First-principles data

* Sr$_2$Ca$_2$MgCdP$_4$ (Cm, monoclinic): PET-OMat-S (machine-learned potential) modulus of rigidity (Hill average) 29.25 GPa, isotropic Young's modulus in the Voigt–Reuss–Hill (VRH) scheme 71.92 GPa, highest Γ-point phonon frequency of the simulation cell 328.6 1/cm, ΔE$_{mix}$ vs. Cmc21 SrCaMgP$_2$ and Cmc21 SrCaCdP$_2$ -0.062 meV per atom, VRH Poisson's ratio 0.229, speed of sound (longitudinal, polycrystalline) 4.954 km s⁻¹
* PdNiGe (P4/nmm), Mn substituting for Ni, 1 in 8: vdW-DF (remark: doubtful: it includes the strain energy of another functional's geometry) substitution energy E$_{sub}$ 0.6 eV
* Co$_3$PdNi$_4$ (Pmm2, orthorhombic), Au at the Co position (next to 6 Co, 2 Ni and 4 Pd), 1 out of 12: DFT (PBEsol) DOS within ~0.4 eV of E$_F$ 1.194 states/eV per atom, spin polarisation of the electronic states near the Fermi level -64.72 %, total magnetic moment per cell 30.21 μB, maximum atom-resolved spin moment 1.804 μB
* MgCu3Ga2 (P63/mmc): WC DOS within ~0.4 eV of E$_F$ 0.277 states/eV per atom